Computed values

The Fe interstitial in zinc-blende Si0.5Ge0.5 in F-43m, No. 216 (an ordered alloy, charge +1, spin 3/2, about C3v symmetry, nucleus: Ge with 4 Si at 2.38 to 2.40 Å, 4.89 Å from the atom with the most spin) was studied in PBEsol on HSE06 geometries (remark: the isotropic part lacks core polarization), where its a_iso(⁷³Ge) equals 0.66 MHz and its ⁷³Ge dipolar hyperfine constant T (A∥ = a_iso + 2T) equals -0.64 MHz.
Within PBEsol on HSE06 geometries, a vacancy of Ge in diamond-cubic Ge in Fd-3m (at the measured lattice, charge -1, spin 1/2, about Cs symmetry, nucleus: Ge with 3 Ge at 2.51 to 2.53 Å, 3.35 Å from the atom with the most spin) (remark: probably depends on the cell's size; sensitive to the k-mesh; rough, as it's sensitive to the k-mesh; the isotropic part lacks core polarization) is found to have an a_iso(⁷³Ge) of -5.01 MHz and a ⁷³Ge dipolar hyperfine constant T (A∥ = a_iso + 2T) of -0.03 MHz.